{"formula": "the aqueous cleavage of the Si-Si bond of SiH(SiH3)2-SiH3 (a cluster model of silicon) by F⁻", "case": "3 further explicit waters, etchant at 1 mol/L, direct path with no adduct", "xc": "B3LYP-D4/C-PCM", "remark": "this method missed its lab check", "Gibbs free energy at 25 °C of the upper point relative to the lower point (points taken from the ωB97M-V barrier) [kJ/mol]": 143.5}
{"formula": "the gas-phase dissociation Htriaz⁺ (rearranged) → (CH3)2CHNNNH⁺ + iPr", "case": "parent molecule: 1,3-diisopropyltriazene", "xc": "ωB97M-V//ωB97X-D3(BJ)", "remark": "not checked against measurements; the ion is at best metastable", "E_diss at 0 K [eV]": 3.03}
{"formula": "reaction Al(CH3CH(CH2)CH3)2(acac)* → Al(CH3CH(CH2)CH3)2* + acac* on Al-terminated θ-CuAl2(001)", "case": "acac: acetylacetonate", "xc": "harmonic transition-state theory on optB88-vdW//rev-vdW-DF2", "remark": "the same calculation in rev-vdW-DF2 missed its lab check on barriers; the surface itself rearranges; DFT didn't follow the whole path", "log10 of the reverse rate constant in s⁻¹ at 300 °C, per site at unit coverages": 1.5}
{"formula": "reactant complex of the gas-phase ligand exchange Nb((CH3)3CN)(N(CH3)2)3 + AlCl3 → Nb((CH3)3CN)(N(CH3)2)2Cl + Al(N(CH3)2)Cl2", "case": "singlet", "xc": "ωB97M-V//ωB97X-D3(BJ)", "remark": "not checked against measurements", "H(298 K) − ΣH(free reactants, 298 K) [kJ/mol]": -202.9}
{"formula": "(0001)-oriented α-Al2O3 with a hydroxylated surface (15.3 bridging OH sites/nm²)", "case": "band of the O-H stretch of hydrogen-bonded OH bonded to two Al (one mode per cell) at the reacting site before the step O-MoF5* + H2O → O-MoF4(OH)* + HF (earlier: MoF6 binds at O-H and loses F as HF), 1.4 nm² cell", "xc": "rev-vdW-DF2", "remark": "such values missed their lab check in r2SCAN+rVV10", "harmonic vibrational wavenumber ν̃ [1/cm]": 3690}
{"formula": "alpha-MoTe2", "case": "fluorine in an interstitial position", "xc": "HSE06", "remark": "a lower state may be missing; this method missed its lab check", "(-/+) CTL above the VBM [eV]": 0.21, "(-/+) CTL below the CBM [eV]": 1.00}
{"formula": "reaction CoCp2* → Co(cyclo[CCHCHCHCH])(Cp)* + H* on Co/Si-terminated CoSi(100) precovered with 20.5 Co per nm²", "case": "1.56 nm² cell", "xc": "rev-vdW-DF2", "remark": "this method missed its lab check on clean surfaces' barriers; it may split as it lands", "E_a from the adsorbed reactant [eV]": 0.42}
{"formula": "gas-phase reaction GeMe3(NHEt) → GeMe3 + NHEt", "xc": "CCSD(T)//PBE0-D3(BJ)", "remark": "not checked against measurements", "BDE at 298 K [kJ/mol]": 348.8}